Computed values

Formula & Case & Method & Remark & Energy of adsorption, negative when adsorption is favorable [eV] \\
\hline
AlMe2Cl adsorbed on bare α-quartz SiO2(0001), closed by siloxane bridges & adsorbed as the whole molecule, 0.70 per square nanometre & CCSD(T)-corrected RPA+rSE//r2SCAN+rVV10 & not checked against measurements; counts from the monomer, though the vapour can be largely dimers & -0.52 \\